Computed values

Compound  Space group  Case  Method  Remark  Result
Cs2AgSbI6  P4/mmm  at 4 GPa  GGA-PBE  -  computed band gap 0.0 eV
Al2GaP3  Cc  +1.5% biaxial strain in the (001) plane  GFN1-xTB (tight binding)  -  energy relative to the unstrained cell 4.386 meV/atom; mean in-plane stress, positive in tension 2.132 GPa
WMoSe4  -  sheet, +2.4% uniaxial strain in its plane, at right angles to a shortest lattice vector  GFN1-xTB (tight binding)  -  computed band gap 1.5 eV
CdZnCl₄  -  ultrathin sheet  GGA-PBE  -  ionization potential 8.0 eV
rhombohedral Li₇TaO₆  R3  -1.5% uniaxial strain along [1-100]  GGA-PBEsol  -  hole mass (harmonic mean over directions) 1.143 m_e; energy relative to the unstrained cell 0.968 meV/atom; uniaxial stress, positive in tension -1.973 GPa
tetragonal Sr₃FeTeO₇  I4mm  -  CHGNet 0.3.0 (machine-learned potential)  -  elastic constant C44 32.81 GPa; Poisson's ratio (Hill average) 0.299; longitudinal speed of sound in a polycrystal 5.245 km/s; transverse speed of sound in a polycrystal 2.806 km/s; elastic Debye temperature 381.6 K
tetragonal TeBr₂  P4₂/mnm  -  GLLB-SC  -  hole mass (harmonic mean over directions) 1.213 m_e
monoclinic In₂AlAsSb₂  Pm  -  PBEsol+D3(BJ)  doubtful: it includes the strain energy of another functional's geometry  formation energy 0.0 eV per atom
rhombohedral CuAc₄HgGe₂  R3̄m  -  PET-OMat-S (machine-learned potential)  -  formation energy -0.4 eV per atom
Ta2NbVO10  Pm  -0.8% biaxial strain in the (001) plane  r²SCAN  -  computed band gap 1.7 eV
tetragonal PbTiN₂  P4/nmm  -3.6% biaxial strain in the (100) plane  PET-OMAD-S (machine-learned potential)  -  volume 13 Å³ per atom
L12 Pd3Fe  Pm-3m  -  GGA-PBEsol  -  volume 14 Å³ per atom
orthorhombic Ta₂TiVC₄  Pmmm  +0.8% biaxial strain in the (010) plane  PET-OMat-S (machine-learned potential)  -  volume 11 Å³ per atom
CsRbCd2F6  Fm-3m  -1% uniaxial strain along [111]  PW91  doubtful  hole mass (harmonic mean over directions) 1.017 m_e
trigonal CoCuAl  P3m1  -  LDA (VWN)  -  density of states within about 0.2 eV of the Fermi level 0.901 states/eV per atom; mean Fermi velocity 2.584 10⁵ m/s; spin polarisation near the Fermi level -38.58 %; largest spin moment on one atom 0.816 μB
trigonal In₃GaTe₂Se₂  P3m1  -0.8% biaxial strain in the (0001) plane  PBE+D3(BJ)  -  strain normal to the (0001) plane 0.631 %